Simulation summary

crystal  symmetry  case  functional  remark  result
(0001)-oriented β-Si₃N₄ with 6.0 NH₂ and 6.0 NH surface species per nm²  -  band of the antisymmetric N-H stretch of weakly hydrogen-bonded NH2 bonded to Si (4 modes per cell) at the reacting site before the step N-H* + Hf(MeCp)2Me(OMe) → N-Hf(MeCp)2(OMe)* + CH4, 1.5 nm² surface cell  DFT (PBEsol)  not checked against measurements  infrared intensity per cell for polarization perpendicular to the surface 30 km/mol
Ru(0001) (clean) vs. a-SiO₂ (4.1 OH nm⁻²)  -  initial uptake of tricarbonyl(trimethylenemethane)ruthenium after the inhibitor iodoethane (100 Pa; a layer with a one-molecule gap in each cell wherever it stays), precursor pressure at the surface 10 Pa  transition-state theory on optB88-vdW//r2SCAN+rVV10 (no better than guessing on published processes)  r2SCAN+rVV10 missed its lab check on sticking probabilities; first steps on ideal surfaces, not a film's selectivity; one patch of a glass that a learned potential made; the limits are for a further step that takes 1 s or no time; the reference surface relaxed to a lower form; the slab has a lower form; this approach missed its lab check on selectivity; uptake on Ru(0001) may be too high  minimum log10 ratio of the uptake rate on Ru(0001) to that on SiO₂ at 250 °C 4.7; minimum log10 ratio of the uptake rate on Ru(0001) to that on SiO₂ at 350 °C 4.8; upper end of the range of log10(rate on Ru(0001) / rate on SiO₂) for uptake at 250 °C 6.9; upper end of the range of log10(rate on Ru(0001) / rate on SiO₂) for uptake at 350 °C 8.7
gaseous ClCO  -  name: chloroformyl radical  CCSD(T)//ωB97X-D3(BJ)  -  adiabatic ionization energy 8.32 eV
V_O in TaN(001)/a-HfO₂/TaN(001) with 4.8×10¹⁴ cm⁻² extra O  -  3-fold Hf-coordinated site in a-HfO₂, 4.1 Å from the electrode's outermost plane at interface 1, 8.0×10¹³ cm⁻²  r2SCAN meta-GGA  one site in one model  number of electrons transferred from the defect to the electrode (Bader) 1.01; shortest Hf–Hf interatomic distance across the vacancy 3.58 Å
geminal-silanol-terminated α-quartz SiO₂(0001) (9.7 OH nm⁻²)  -  etch step (*O)2SiF2 + HCl(g) + H2O(g) → (*O)SiClF2 + *OH + H2O(g) (HCl breaking the Si-O back bond, with H2O as the proton's relay), cell area 1.44 nm²  rev-vdW-DF2//r2SCAN+rVV10  not checked against measurements  reaction energy from separated reactants to separated products 0.67 eV; overall reaction energy at the best site identified (reactants and products both separated) 0.22 eV; energy of the adsorbed products relative to the separated reactants 0.12 eV
amorphous InGaZnO4 of low density (4.75 g/cm³)  -  O atom (bonded to 2 In, 1 Ga and 1 Zn; 3.38 Å from the defect) at interstitial H (charge +1; as a hydroxyl; nearest metals In at 2.6 Å, In at 2.6 Å, In at 3.0 Å, Ga at 3.0 Å and Zn at 3.3 Å)  HSE06 on r2SCAN geometries  such values missed their lab check; a learned potential made the glass  ¹⁷O quadrupole coupling constant (C_Q) 3.56 MHz
reaction Hf(N(CH3)2)2(NH)* → Hf(N(CH3)2)2N* + H* on Hf/N-terminated HfN(100)  -  -  optB88-vdW//rev-vdW-DF2  the same calculation in rev-vdW-DF2 missed its lab check; the program warned about an electronic state  activation energy from the adsorbed reactant 1.32 eV
CH3C(CH)O adsorbed on Mo(110)  -  -  rev-vdW-DF2  this method missed its lab check  ΔE_form with CH₄, H₂O and H₂ gases as the energy reference 1.26 eV
MnP-type NiSi(010) under a thin melt-quenched TiN layer  -  layer of 44 atoms per nm², mean of 2 samples, 114 Å² surface cell  PBEsol + Boltzmann transport  the same calculation in r2SCAN missed its lab check on pure metals; a learned potential made the layer; so thin a layer can crystallize, which makes the result depend on the cell; a lower electronic state was found but not used  1 - p (0 for a specular surface) 0.915; dρ/d(1/t) per surface in the thick-film limit, averaged over transport directions 19.90 μΩ cm nm; excess resistivity × film thickness per surface, thick-film limit, for current flow along [100] 15.44 μΩ cm nm; excess resistivity × film thickness per surface, thick-film limit, for current flow along [001] 24.36 μΩ cm nm
(2×1)-reconstructed Si(100) carrying one H on every dimer atom  -  etch step F2(g) → F (on a further Si and a further Si) + F (on a further Si), with the surface's Si-Si parted (the first reaction of F2 near the Si-Ge back bond of (*Ge)2(*SiH)SiH; Ge in place of two of the site's Si neighbours), 1.18 nm² supercell  RPBE//r2SCAN+rVV10  not checked against measurements  E(product) − E(separated reactants) -4.68 eV
a free-standing (100) film of 8 cation layers cut from anatase (I41/amd) TiO2  -  2×1 cell, with 2 H2O taken up on each face per 72 Å² cell  r2SCAN+rVV10  not checked against measurements; sensitive to the arrangement of H; the k-mesh can miss a band edge  mean electron affinity χ of the two faces, referenced to the bulk conduction band minimum 4.50 eV
tantalum disilicide  P6₂22  C replacing Si at a stacking fault with (0001) fault plane, displacement vector 1/6[21̄1̄0]  r2SCAN meta-GGA  -  QTAIM charge of C in the site adjacent to the fault plane -1.61 e; dNN(C), site closest to fault plane 2.071 Å; net atomic charge of C from Bader analysis, far from the fault -1.21 e; C nearest-neighbour distance far from the fault plane 2.386 Å; relaxation volume at a bulk-like site far from the fault plane -6.4 Å^3
a (110) superlattice of perovskite SrTiO3 and CaHfO3  -  1 and 1 cation planes in turn, stress-free, space group Ccc2, pseudocubic axes a ≤ b, single domain at 0 K and fixed strain  DFT (PBEsol)  the same calculation in r2SCAN+rVV10 missed its lab check; the cell is polar, so this may be a frozen ferroelectric's response; omits the quantum motion that keeps real SrTiO3 non-polar  minimum eigenvalue of the total (electronic + ionic) dielectric tensor 23.1; intermediate principal value of the static permittivity tensor 41.1; largest principal component of the total (electronic + ionic) static dielectric tensor 47.1
pentatungsten trisilicide  I4/mcm  Cl replacing Si (Cl_Si), Si at the 8h position  RPBE  not checked against measurements  formation energy relative to the most stable Cl site in the extreme W-rich limit, where a native defect has zero formation energy 0.00 eV; formation energy relative to the most stable Cl site in the extreme Si-rich limit, where a native defect has zero formation energy 1.36 eV; E_f − E_f,min for Cl sites at mid-range chemical potentials 0.66 eV
Si–Si bond cleavage in the silicon cluster model Si(SiH₃)(OH)₂-SiH₃ by HF and H₃O⁺ in aqueous solution  -  with 3 extra water molecules treated explicitly, 1 mol L⁻¹ preassembled etchant, via an associative pathway  ωB97M-V/SMD//B3LYP-D4  this method missed its lab check  ΔG‡ component at 25 °C from the electronic energy in vacuum 119.2 kJ/mol; continuum solvation correction ΔΔG_solv to the free-energy barrier at 25 °C -103.8 kJ/mol; zero-point energy contribution to the Gibbs free energy of activation at 25 °C 17.3 kJ/mol; thermal enthalpy contribution to the Gibbs free energy of activation at 25 °C -1.3 kJ/mol; activation entropy term −TΔS‡ at 25 °C 56.2 kJ/mol
reaction [Cu(H₂O)₆]²⁺ + N₂H₄ ⇌ [Cu(N₂H₄)(H₂O)₅]²⁺ + H₂O in aqueous solution  -  ligand, in any protonation state: hydrazine  ωB97M-V/C-PCM//B3LYP-D4 with no outer waters  the same calculation in ωB97M-V/SMD missed its lab check  decadic logarithm of the complexation constant at 25 °C 8.5